Calculated properties

electron-induced heterolytic cleavage OsI₂ → OsI⁺ + I⁻ in the gas phase / PBE0-D3(BJ)//ωB97X-D3(BJ) (remark: not checked against measurements) / thermodynamic threshold (T = 0 K) 8.24 eV
amorphous Si₃N₄ with surface densities of 4.3 NH₂ and 4.3 NH per nm², reaction NH2* + BuNH2 → C4H10N* + NH3 (BuNH2 = butylamine), in-plane cell area 1.16 nm² / optB88-vdW//r2SCAN+rVV10 (remark: r2SCAN+rVV10 missed its lab check on barriers; a higher saddle may lie on the way; its edge-sharing tetrahedra may be unusually reactive; one patch of a glass that a learned potential made; the slab has a lower form) / activation barrier relative to the adsorbed state 1.75 eV / transition-state energy relative to the separated reactants 0.80 eV
Pca2₁ Hf₀.₅Zr₀.₅O₂ with 6.25% Er on cation sites, compensated by vacancies on 1.56% of O sites, (111) layer strained biaxially by -2%, random alloy modelled by a single Hf₁₅Zr₁₅Er₂O₆₃ SQS, no domain walls, long axis as 1 and polarization direction as 3, fluorite taken as the nonpolar reference / PBEsol (remark: not checked against measurements) / substrate-clamped piezoelectric constant d33,f in the out-of-plane direction -3.21 pm/V
gas-phase reaction SiF2Cl2 → SiFCl2 + F / ωB97M-V//PBE0-D3(BJ) / bond dissociation energy at 298 K (as an enthalpy) 658.1 kJ mol⁻¹ / ΔrG (298 K, 1 bar) 613 kJ mol⁻¹ / ΔrG (500 K, 1 bar) 581 kJ mol⁻¹ / ΔrG (700 K, 1 bar) 550 kJ mol⁻¹
amorphous In-Ga-Zn oxide (In:Ga:Zn = 2:1:2), O atom (neighbours In at 2.11 Å (which has 6 O), In at 2.11 Å (6 O), In at 2.14 Å (5 O); 3.44 Å from the defect) at interstitial H (charge -1; as H on metal; nearest metals In at 1.9 Å, In at 2.0 Å, Zn at 3.1 Å, Zn at 3.2 Å and In at 3.3 Å) / HSE06 on r2SCAN geometries (remark: such values missed their lab check; a learned potential made the glass; the structure isn't a minimum in HSE06; usually not the lowest form at this charge) / electric quadrupole coupling constant C_Q of the O-17 nucleus 4.99 MHz / η (EFG) 0.16
a free-standing (010) film of 6 cation layers cut from polar orthorhombic (Pca21) Hf0.5Zr0.5O2, polar axis c, Hf and Zr in alternate planes, with 1 × (O replaced by NH) on each face per 27 Å² cell / r2SCAN+rVV10 (remark: not checked against measurements; sensitive to the arrangement of H) / mean QTAIM charge of the cations in cation plane 1 from the surface with the higher vacuum level 2.56 e / mean QTAIM charge of the cations in cation plane 2 from the surface with the higher vacuum level 2.66 e / mean QTAIM charge of the cations in cation plane 3 from the surface with the higher vacuum level 2.67 e / mean QTAIM charge of the cations in cation plane 4 from the surface with the higher vacuum level 2.67 e / mean QTAIM charge of the cations in cation plane 5 from the surface with the higher vacuum level 2.66 e / mean QTAIM charge of the cations in cation plane 6 from the surface with the higher vacuum level 2.57 e
In_Si in the surface plane of C54-TiSi₂(111) (Si termination), c > b > a cell setting / rev-vdW-DF2 (remark: this method missed its lab check on pure metals; the clean surface is partly reconstructed) / ΔE_sub (In from InH₃(g) − 3/2 H₂(g), Si to Si(s)) -2.08 eV / segregation energy relative to the equivalent site 4.4 Å below the surface (negative if this site is favored) -1.63 eV
gas-phase reaction SiH3Cl → SiH2Cl + H / rev-vdW-DF2//PBE0-D3(BJ) (remark: not checked against measurements) / ΔH_rxn at 298 K 371.9 kJ mol⁻¹
water attack facilitated by H₃PO₄(aq) on the SiN_x model cluster Si(NHSiH₃)(OH)₂-NHSiH₃ with rupture of the Si–N bond, 3 extra explicit H2O, [etchant] = 1 M, associative pathway / ωB97M-V/SMD//B3LYP-D4 (remark: this method missed its lab check) / Gibbs free energy of association of the separated reactants into the reactant complex at 25 °C 24.2 kJ mol⁻¹ / Gibbs energy of activation Δ‡G for TS1 measured from the isolated reactants (formation of the Si-O bond, 25 °C) 50.8 kJ mol⁻¹ / G_rel of the 1st intermediate (adduct, T = 25 °C, referenced to separated reactants) 35.8 kJ mol⁻¹ / ΔG(separated reactants → adduct Int2) at 25 °C 28.9 kJ mol⁻¹ / ΔG(separated reactants → H-transfer TS3) at 25 °C 36.8 kJ mol⁻¹ / ΔG(INT3, adduct) vs. separated reactants at 25 °C 6.3 kJ mol⁻¹
slab model of the orthorhombic Pbcn HfO₂ (001) surface (free-standing, 4 cation layers), hkl relative to a 4.9 Å × 5.7 Å × 5.2 Å cell, unpassivated / r2SCAN+rVV10 (remark: this method missed its lab check) / Δd_1,2/d_bulk (cation layers counted from the surface, average of both surfaces) -2.0 % / Δd_2,3/d_bulk (cation layers counted from the surface, average of both surfaces) 1.8 %
N on the O site of o-Hf₀.₅Zr₀.₅O₂ sandwiched between TiN(111) electrodes having 5.6 more O per nm², 1.5 angstrom from the electrode's outer atomic plane at interface no. 1, bonding partners 2 Hf and 3 Ti, 6.3×10¹³ per square centimetre / r2SCAN (remark: one site in one model; not checked against measurements) / defect formation energy at the electrode Fermi level, referenced to N₂ and O₂ molecules 1.62 eV
Pca2₁ ZrO₂ with 6.25% La on cation sites, compensated by vacancies on 1.56% of O sites, film orientation (111), -3% biaxial strain, Zr₃₀La₂O₆₃ simulation cell, one quasi-random structure / r2SCAN (remark: not checked against measurements) / tr(ε^S)/3 (static, relative) 33.1 / out-of-plane static dielectric constant at fixed strain 34.1 / mean high-frequency relative permittivity 4.97 / εa at fixed strain (static, long axis) 21.9 / constant-strain static dielectric constant, b-axis component 28.5 / static dielectric constant along the polar c axis at fixed strain 49.0